Ir<sub>2</sub>Ba<sub>3</sub>O<sub>7</sub> [#139]
functional: r2SCAN meta-GGA
magnitude of m<sub>s</sub>(Ir) with SOC: 0.15 μB

rhombohedral Na₆PuO₆ [R3̄, rhombohedral]
functional: r2SCAN+U
magnitude of m<sub>s</sub>(Pu) with SOC: 0.00 μB
spin contribution to the total magnetic moment with SOC: 0.00 μB per formula unit

PuZnCa<sub>2</sub>O<sub>6</sub> [#14]
functional: r2SCAN+U
magnitude of m<sub>s</sub>(Pu) with SOC: 0.04 μB

RbTlOsCl6 [C2]
functional: r2SCAN+rVV10
magnitude of m<sub>s</sub>(Os) with SOC: 1.04 μB

MnSrCsI<sub>6</sub> [#1]
functional: r2SCAN+U+rVV10
magnitude of m<sub>s</sub>(Mn) with SOC: 4.52 μB

MnPbLi<sub>3</sub>O<sub>6</sub> [#1]
functional: r2SCAN meta-GGA
magnitude of m<sub>s</sub>(Mn) with SOC: 1.83 μB

Sr2ZrIrO6 [Fm-3m]
functional: r2SCAN meta-GGA
magnitude of m<sub>s</sub>(Ir) with SOC: 0.24 μB
spin contribution to the total magnetic moment with SOC: 0.52 μB per formula unit

IrRb<sub>4</sub>O<sub>6</sub> [#167]
functional: r2SCAN meta-GGA
magnitude of m<sub>s</sub>(Ir) with SOC: 0.08 μB
spin contribution to the total magnetic moment with SOC: 0.17 μB per formula unit

trigonal NaLiIrCl₆ [P3̄1c, trigonal]
functional: r2SCAN meta-GGA
magnitude of m<sub>s</sub>(Ir) with SOC: 0.07 μB
spin contribution to the total magnetic moment with SOC: 0.13 μB per formula unit

IrAg<sub>2</sub>F<sub>6</sub> [#12]
functional: r2SCAN meta-GGA
magnitude of m<sub>s</sub>(Ir) with SOC: 0.08 μB
spin contribution to the total magnetic moment with SOC: 0.18 μB per formula unit

NbI3 [C2/c]
functional: r2SCAN+rVV10
magnitude of m<sub>s</sub>(Nb) with SOC: 1.13 μB

CaIrF6·2H2O [P21/c]
functional: r2SCAN meta-GGA
magnitude of m<sub>s</sub>(Ir) with SOC: 0.08 μB

CsTl2IrBr8 [P2/m]
functional: r2SCAN+rVV10
magnitude of m<sub>s</sub>(Ir) with SOC: 0.04 μB
spin contribution to the total magnetic moment with SOC: 0.09 μB per formula unit

Li4PdIrO6 [C2]
functional: r2SCAN meta-GGA
magnitude of m<sub>s</sub>(Ir) with SOC: 0.19 μB
spin contribution to the total magnetic moment with SOC: 0.42 μB per formula unit

MoSnSr<sub>2</sub>O<sub>6</sub> [#14]
functional: r2SCAN meta-GGA
magnitude of m<sub>s</sub>(Mo) with SOC: 1.06 μB
spin contribution to the total magnetic moment with SOC: 2.00 μB per formula unit

triclinic RbOsV₂O₈ [P1̄, triclinic]
functional: r2SCAN meta-GGA
magnitude of m<sub>s</sub>(Os) with SOC: 1.16 μB

IrSrF<sub>6</sub> [#148]
functional: r2SCAN meta-GGA
magnitude of m<sub>s</sub>(Ir) with SOC: 0.09 μB
spin contribution to the total magnetic moment with SOC: 0.18 μB per formula unit

IrMgY<sub>2</sub>O<sub>6</sub> [#146]
functional: r2SCAN meta-GGA
magnitude of m<sub>s</sub>(Ir) with SOC: 0.11 μB

La2CdIrO6 [P21/c]
functional: r2SCAN meta-GGA
magnitude of m<sub>s</sub>(Ir) with SOC: 0.11 μB

Rb2IrF6 [P-3m1]
functional: r2SCAN meta-GGA
magnitude of m<sub>s</sub>(Ir) with SOC: 0.05 μB

IrMgSr<sub>3</sub>O<sub>6</sub> [#167]
functional: r2SCAN meta-GGA
magnitude of m<sub>s</sub>(Ir) with SOC: 0.12 μB
spin contribution to the total magnetic moment with SOC: 0.23 μB per formula unit

IrAg<sub>2</sub>CaF<sub>8</sub> [#10]
functional: r2SCAN meta-GGA
magnitude of m<sub>s</sub>(Ir) with SOC: 0.04 μB
spin contribution to the total magnetic moment with SOC: 0.11 μB per formula unit

IrCs<sub>2</sub>Cl<sub>4</sub>F<sub>2</sub> [#12]
functional: r2SCAN+rVV10
magnitude of m<sub>s</sub>(Ir) with SOC: 0.01 μB

IrAgTlF<sub>6</sub> [#5]
functional: r2SCAN meta-GGA
magnitude of m<sub>s</sub>(Ir) with SOC: 0.05 μB
spin contribution to the total magnetic moment with SOC: 0.08 μB per formula unit

NiAuI4 [C2/m]
functional: r2SCAN+U+rVV10
magnitude of m<sub>s</sub>(Ni) with SOC: 1.52 μB
magnitude of m<sub>s</sub>(Au) with SOC: 0.24 μB